Calculated properties

r²SCAN predicts that an O atom (bonded to 3 In and 1 Zn; 3.74 Å from the defect) at an O vacancy holding one H (charge +1; as H on metal; the missing O was bonded to 3 In; nearest metals In at 2.1 Å, In at 2.3 Å, In at 2.6 Å, In at 2.9 Å and In at 3.3 Å) in a-InGaZnO (In:Ga:Zn = 5:1:6) (remark: such values missed their lab check; a learned potential made the glass; the sign means little, as η is near 1) has a ¹⁷O QCC (C_Q) of 1.99 MHz and an EFG asymmetry parameter η of 0.98.

r²SCAN gives P42/nmc tetragonal HfO2 containing 3.12% yttrium and 3.12% niobium on the metal sites (zero pressure, one Hf30YNbO64 SQS) (remark: not checked against measurements) a calculated Eg (counting any defect levels) of 3.9 eV.